First-principles data

GaInZnP₄H₄ (space group P4̄2₁m) | DFT-HSE06 | net magnetic moment: 0.00 μB per atom
YPr₂Na₃O₆ (space group C2/m) | r2SCAN+rVV10 (remark: 4f moments left out) | net magnetic moment: 0.00 μB per atom